Simulation summary

NbTiSi4C6 [Pmm2, no. 25] by MACE-MPA-0 (machine-learned potential) -> Hill shear modulus 81.83 GPa, Hill Young's modulus EH 214.1 GPa, Poisson's ratio (Voigt–Reuss–Hill average) 0.308, polycrystalline P-wave velocity 8.700 km s⁻¹, polycrystalline shear wave velocity 4.580 km s⁻¹, Debye temperature ΘD from the average sound velocity 674.8 K
ZrSe2Br2 [C2/m, no. 12] by MACE-MPA-0+D3(BJ) (machine-learned potential) -> Hill shear modulus 16.32 GPa, Hill Young's modulus EH 40.17 GPa, Poisson's ratio (Voigt–Reuss–Hill average) 0.230
Rh3Si [P4/mmm, no. 123] by MACE-MPA-0 (machine-learned potential) -> Hill shear modulus 95.57 GPa, Hill Young's modulus EH 253.1 GPa, elastic stiffness coefficient c11 379.1 GPa, elastic stiffness coefficient c12 160.8 GPa, elastic stiffness coefficient c13 181.3 GPa, elastic stiffness coefficient c33 350.7 GPa
full-Heusler AuBa2Sb by PBEsol -> Hill shear modulus 18.91 GPa, Hill Young's modulus EH 48.47 GPa, elastic stiffness coefficient c11 66.92 GPa, elastic stiffness coefficient c12 21.99 GPa, elastic stiffness coefficient c44 16.85 GPa
GaAlCu4S6 [Cm, no. 8] by MACE-MPA-0 (machine-learned potential) -> Hill shear modulus 25.73 GPa, Hill Young's modulus EH 69.05 GPa, frequency of the highest optical mode at Γ in the computed cell 402.8 cm-1, formation energy referenced to the Imm2 phases of Cu2AlS3 and Cu2GaS3 -0.268 meV atom⁻¹, Poisson's ratio (Voigt–Reuss–Hill average) 0.342, polycrystalline P-wave velocity 5.151 km s⁻¹
Mg2Zn3Se3TeS [Cm] by MACE-MPA-0+D3(BJ) (machine-learned potential) -> Hill shear modulus 19.81 GPa, Hill Young's modulus EH 53.08 GPa, frequency of the highest optical mode at Γ in the computed cell 321.3 cm-1, formation energy referenced to the Cm phases of Mg2Zn3Se3Te2 and Mg2Zn3Se3S2 15.96 meV atom⁻¹, Poisson's ratio (Voigt–Reuss–Hill average) 0.340, polycrystalline P-wave velocity 4.319 km s⁻¹
Ga3AlAs2Sb2 [R3m] by MACE-MPA-0 (machine-learned potential) -> Hill shear modulus 26.16 GPa, Hill Young's modulus EH 67.27 GPa, elastic stiffness coefficient c11 91.91 GPa, elastic stiffness coefficient c12 33.74 GPa, elastic stiffness coefficient c13 28.41 GPa, elastic stiffness coefficient c33 106.9 GPa
Al5N2As2Sb [R3m] by PET-OMAD-S (machine-learned potential) -> Hill shear modulus 29.12 GPa, Hill Young's modulus EH 77.55 GPa, elastic stiffness coefficient c11 96.10 GPa, elastic stiffness coefficient c12 46.48 GPa, elastic stiffness coefficient c13 67.10 GPa, elastic stiffness coefficient c33 185.3 GPa
Ga3InZn2O8 [R-3m, no. 166] by PBEsol -> Hill shear modulus 75.15 GPa, Hill Young's modulus EH 196.9 GPa, elastic stiffness coefficient c11 281.7 GPa, elastic stiffness coefficient c12 120.2 GPa, elastic stiffness coefficient c13 108.7 GPa
InCuFeTi [F-43m, no. 216] by PET-OMat-S (machine-learned potential) (remark: not the ground state) -> Hill shear modulus 46.99 GPa, Hill Young's modulus EH 124.3 GPa, elastic stiffness coefficient c11 148.9 GPa, elastic stiffness coefficient c12 100.3 GPa, elastic stiffness coefficient c44 72.93 GPa, Poisson's ratio (Voigt–Reuss–Hill average) 0.322
CaB2C2 [Pnnm, no. 58] by MACE-MPA-0 (machine-learned potential) -> Hill shear modulus 90.43 GPa, Hill Young's modulus EH 217.8 GPa, Poisson's ratio (Voigt–Reuss–Hill average) 0.204, polycrystalline P-wave velocity 9.739 km s⁻¹, polycrystalline shear wave velocity 5.939 km s⁻¹, Debye temperature ΘD from the average sound velocity 875.4 K
V2Ir3Al [P4/mmm] by SevenNet-l3i5 (machine-learned potential) -> Hill shear modulus 71.15 GPa, Hill Young's modulus EH 193.7 GPa, elastic stiffness coefficient c11 354.1 GPa, elastic stiffness coefficient c12 148.0 GPa, elastic stiffness coefficient c13 199.7 GPa, elastic stiffness coefficient c33 295.6 GPa